{"formula": "langasite (La3Ga5SiO14)", "sg": "P3", "xc": "r2SCAN", "distance to the next valence band [eV]": 0.00}